{"formula": "Zr(NMe2)4 adsorbed on bare Ir(111)", "case": "coverage 0.98 per nm², intact", "xc": "r2SCAN+rVV10", "deformation energy of the surface [eV]": 0.40, "deformation energy of the adsorbate [eV]": 2.85, "E_int between the deformed adsorbate and surface [eV]": -7.38, "non-local van der Waals contribution to the adsorption energy [eV]": -1.52}
{"formula": "hydroxylated alpha-Al2O3 (0001) carrying 15.3 × 10¹⁴ bridging OH/cm²", "case": "band of the bend of CH bonded to two C and Hf (mixed with the C-C stretch of CH bonded to two C; the 3rd highest in wavenumber of 8 such; one mode per cell) at the reacting site after the step O-H* + Hf(MeCp)2Me(OMe) → O-Hf(MeCp)2(OMe)* + CH4, 1.4 nm² cell", "xc": "r2SCAN+rVV10", "remark": "not checked against measurements; the product may have lower forms", "IR band intensity per simulation cell (electric field along the surface normal) [km/mol]": 1.1}
{"formula": "clean (110) surface of molybdenum", "case": "N atom (bonded to 2 C and Zr, and to Mo of the surface; one of 3 alike) of intact adsorbed ZrCp(NMe2)3, coverage 0.89 per nm²", "xc": "r2SCAN ΔSCF on r2SCAN+rVV10 geometries", "remark": "its lab check passed, but had no case like this", "binding energy E_b of the nitrogen 1s level with respect to the Fermi energy after calibration to one experimental line [eV]": 398.82}
{"formula": "In_Hf near the a-HfO2/a-InGaZn4O7 interface", "case": "0.7 Å into the amorphous HfO2 from interface 1, at a site bonded to 5 O", "xc": "HSE06 hybrid DFT", "remark": "one site in one model; a metastable level; this method missed its lab check", "(0/-1) charge transition level above the VBM of amorphous HfO2 [eV]": 1.16, "trap level (0/-1) below E_C of a-HfO2 [eV]": 4.39}
{"formula": "the gas-phase ion-pair formation e⁻ + iBu → Me2C=CH2⁺ + H⁻ + e⁻", "case": "parent molecule: isobutyl radical", "xc": "CCSD(T)//ωB97X-D3(BJ)", "remark": "not checked against measurements", "thermochemical threshold at 0 K [eV]": 9.73}
{"formula": "RuAl", "sg": "Pm-3m, no. 221", "case": "under a constant hydrostatic pressure of 4 GPa, in tension along [100], other stresses relaxed, stress and strain counted from the hydrostatic state", "xc": "RPBE", "tensile Cauchy stress σ at a strain of 1% [GPa]": 2.16, "tensile Cauchy stress σ at a strain of 2.5% [GPa]": 5.20, "tensile Cauchy stress σ at a strain of 5% [GPa]": 9.84, "tensile Cauchy stress σ at a strain of 7.5% [GPa]": 13.9, "tensile Cauchy stress σ at a strain of 10% [GPa]": 17.5, "tensile Cauchy stress σ at a strain of 12.5% [GPa]": 20.4}
{"formula": "pair of neutral V and Rh atoms in vacuum", "case": "lowest electronic state found", "xc": "scalar-relativistic r2SCAN", "energy difference ΔE between the second-lowest and lowest electronic configurations found at a separation of 1.6 Å [eV]": 0.61, "energy difference ΔE between the second-lowest and lowest electronic configurations found at a separation of 1.8 Å [eV]": 0.56}
{"formula": "H-transfer step from adsorbed CH3NC(CH3)NC to the Ni(111) surface, CH3NC(CH3)NC* → CH2NC(CH3)NC* + H*", "xc": "harmonic transition-state theory on RPBE//rev-vdW-DF2", "base-10 logarithm of the forward reaction rate constant in s⁻¹ at 200 °C": 3.2, "base-10 logarithm of the forward reaction rate constant in s⁻¹ at 300 °C": 4.8, "base-10 logarithm of the forward reaction rate constant in s⁻¹ at 400 °C": 5.9, "base-10 logarithm of the per-site reverse rate constant in s⁻¹ at 300 °C and unit coverages": 7.1}
{"formula": "Al3Lu", "sg": "Pm-3m, no. 221", "case": "Al_i", "xc": "PBEsol + transition-state theory with r2SCAN vibrations", "remark": "the same calculation in r2SCAN missed its lab check on diffusion in compounds; the barrier is too low for transition-state theory", "log10(D_defect / cm² s⁻¹) at 300 °C": -3.6}
{"formula": "a-InGaZnO4 model prepared by cooling at 270 K/ps", "case": "12 non-hydroxyl O atoms (those within 4 Å of the defect) at interstitial H (charge -1; as a hydroxyl; nearest metals In at 2.5 Å, In at 2.5 Å, In at 2.8 Å, Zn at 2.8 Å and In at 3.0 Å)", "xc": "r2SCAN meta-GGA", "remark": "not checked against measurements; a learned potential made the glass; metals trap two of the electrons, and in HSE06 such forms are almost never as stable as charge +1; without the cell's charged background, about 0.2 eV higher per unit of positive charge", "mean initial-state O 1s core-level shift (CLS) in binding energy vs. the same atoms without the defect [eV]": -0.20}
{"formula": "decomposition of adsorbed CH3C(C)NCCH to adsorbed CH3C(C)NC and adsorbed CH on Co/Si-terminated CoSi(100)", "xc": "RPBE//rev-vdW-DF2", "activation barrier relative to the adsorbed reactant [eV]": 1.41}
{"formula": "the gas-phase oxidative addition Ru(CH2CHCH2)2 + SiH2Cl2 → RuH(CH2CHCH2)2(SiHCl2)", "xc": "r2SCAN-D4//ωB97X-D3(BJ)", "remark": "the same calculation in ωB97M-V missed its lab check on transition metals' reaction enthalpies", "reaction enthalpy ΔH_r (298 K) [kJ/mol]": -189.1}
{"formula": "polar orthorhombic (Pca21) HfO2 with Ti on 12.5% of the cation sites", "case": "(111) film at +2% biaxial strain, one quasi-random Hf28Ti4O64 cell, single domain, axis 1 the long one and 3 along the polarization as counted from fluorite", "xc": "DFT-LDA", "remark": "not checked against measurements", "d33,f (clamped film, out-of-plane) [pm/V]": -1.80}
{"formula": "monoclinic P21/c Hf0.5Zr0.5O2 doped with 9.38% Ge on the cation sites", "case": "stress-free, one quasi-random Zr15Hf14Ge3O64 cell", "xc": "DFT (PBEsol)", "⟨ε^S⟩, static relative permittivity": 19.4, "lowest principal static dielectric constant at constant strain": 16.5, "intermediate principal component of the static permittivity tensor (clamped)": 19.8, "maximum principal static dielectric constant, strain-clamped": 21.9}
{"formula": "gas-phase dissociation Si(NEtMe)(OMe)2 → Si(NEtMe)(OMe) + OCH3", "xc": "PBE0-D3(BJ)//ωB97X-D3(BJ)", "remark": "not checked against measurements", "bond dissociation energy at 0 K [eV]": 2.70}
{"formula": "the gas-phase ion-pair formation e⁻ + ZrCl(NH2)2 → ZrCl(NH2)⁺ + NH2⁻ + e⁻", "xc": "PBE0-D3(BJ)//ωB97X-D3(BJ)", "remark": "not checked against measurements", "thermochemical threshold at 0 K [eV]": 10.46}
{"formula": "(001)-oriented SrIrO3/P4mm-PbTiO3/SrIrO3 heterostructure with SrO-terminated electrodes under short-circuit boundary conditions", "case": "17 cation planes thick, ending in TiO2, cubic perovskite SrIrO3 strained to fit the film, abrupt single-domain model, planes counted from the interface that the polarization points away from", "xc": "r2SCAN+rVV10", "remark": "not checked against measurements", "layer-resolved out-of-plane cation–anion polar shift (cation layer 13) [Å]": 0.20, "layer-resolved out-of-plane cation–anion polar shift (cation layer 14) [Å]": 0.24, "layer-resolved out-of-plane cation–anion polar shift (cation layer 15) [Å]": 0.20, "layer-resolved out-of-plane cation–anion polar shift (cation layer 16) [Å]": 0.24, "layer-resolved out-of-plane cation–anion polar shift (cation layer 17) [Å]": 0.17}
{"formula": "aqueous conversion of [SiO(C3H4O3)(OH)2]²⁻ (tetrahedral, singlet, ligand bound by 1 alcohol O) to [Si(C3H4O3)(OH)4]²⁻ (trigonal bipyramidal, singlet, ligand bound by 1 alcohol O)", "case": "balanced by liquid water; ligand, in any protonation state: L-lactate", "xc": "r2SCAN-D4/SMD//B3LYP-D4 with no outer waters", "remark": "not checked against measurements", "ΔG° at 25 °C [kJ/mol]": 12.5}
{"formula": "gas-phase protolysis Pt(CH3)2(cod) + N2H4 → Pt(NH2NH)(CH3)(cod) + CH4", "case": "cod: 1,5-cyclooctadiene", "xc": "PBE0-D3(BJ)//ωB97X-D3(BJ)", "remark": "the same calculation in ωB97M-V missed its lab check on activation energies", "H(TS) − H(separated reactants) at 298 K on the singlet (S = 0) surface [kJ/mol]": 134.5}
{"formula": "aqueous reaction of OH⁻ with [Al(OH)3-OSi(OH)3]⁻ (a cluster representing a silicate of Al) that breaks the Al–O bond", "case": "3 further explicit waters, etchant at 1 mol/L, hydrolysis", "xc": "ωB97M-V/SMD//B3LYP-D4", "remark": "this method missed its lab check; the change with temperature is unreliable; continuum solvation is poor at so high a charge; the metal has fewer neighbors than in many solids, so may react far more easily than its film; the metal may hold too few waters; ωB97M-V's barriers on metals are below measured ones; forms with a further bridge, which can be much lower, were left out", "Gibbs energy of activation at 80 °C taken as the largest increase from the reactants or any preceding minimum [kJ/mol]": 49.6, "log10 of the per-bond transition state theory rate in s⁻¹ at 80 °C in 1 M etchant": 5.5}
{"formula": "a-InGaZnO (In:Ga:Zn = 2:1:1)", "case": "Ga atom (bonded to 4 O; 2.75 Å from the defect) at an O vacancy (charge +2; the missing O was bonded to 1 In and 2 Ga; nearest metals In at 2.1 Å, Ga at 2.6 Å, Ga at 2.7 Å, Zn at 3.2 Å and In at 3.3 Å)", "xc": "LAK on r2SCAN geometries", "remark": "such values missed their lab check; a learned potential made the glass", "C_Q(⁷¹Ga) [MHz]": -23.8}
{"formula": "monoclinic (P21/c) HfO2", "case": "clamped to the polar phase's (011) plane at -2% biaxial strain, in its own lowest orientation", "xc": "DFT-LDA", "remark": "not checked against measurements", "shortest lattice parameter of the pseudocubic cell [Å]": 5.076, "intermediate axis length of the pseudocubic unit cell [Å]": 5.079, "max(a_pc, b_pc, c_pc) [Å]": 5.320}
{"formula": "an extra Hf atom in amorphous Ru50Ta50", "case": "relaxed from the largest voids, mean over sites", "xc": "RPBE on r2SCAN geometries", "remark": "the same calculation in r2SCAN missed its lab check; a learned potential made the glass; some hops end in hardly any well; single hops understate the barrier to diffusion", "E_m of the easiest single hop [eV]": 1.72}
{"formula": "dual cation-doped m-Hf0.5Zr0.5O2 (P21/c) with Gd on 6.25% and Sc on 6.25% of cation sites and charge-compensating vacancies on 3.12% of O sites", "case": "stress-free, one quasi-random Hf14Zr14Gd2Sc2O62 cell", "xc": "r2SCAN+rVV10", "ECN of Sc": 5.9, "average length of bonds to Sc [Å]": 2.134, "ECN of O": 3.4, "average length of bonds to O [Å]": 2.134}